Calculated properties

GW (G₀W₀@PBE) run on cuprite (copper(I) oxide), uniaxial [111] strain of +1.5% finished: calculated smallest direct gap = 1.224 eV [lab value: unstrained Cu2O (Pn-3m): band gap = 2.1 eV (298 K)]
HSE06@PBE run on Sn3GeSe4 (space group Pm), +1% biaxial strain in the (001) plane, other dimensions held finished: calculated smallest direct gap = 1.456 eV
HSE06@PBE run on orthorhombic SnGe₃O₈ (space group Cmmm), uniaxial [010] strain of -1.2% finished: calculated smallest direct gap = 3.043 eV
r2SCAN meta-GGA run on ScGaO3 (space group P63/mmc), +1% uniaxial strain along [0001] finished: calculated smallest direct gap = 3.596 eV
DFT-LDA run on orthorhombic Pb₃F₅I (space group Cmc2₁), P = 1.5 GPa finished: calculated smallest direct gap = 3.474 eV
PBE+D3(BJ) run on monoclinic Mo₄S₃Se₄Te (space group Cm), uniaxial [010] strain of +0.8% finished: calculated smallest direct gap = 1.075 eV
DFT-LDA run on SnMgO₂, two-dimensional (2D) nanosheet, in-plane εxx = εyy = +1% (remark: doubtful: it relaxed to a cell whose proportions differ from the given one's by over 8%) finished: calculated smallest direct gap = 2.169 eV
HSE06 hybrid DFT run on orthorhombic Ba₂YGaS₅ (space group Cmc2₁) finished: calculated smallest direct gap = 2.687 eV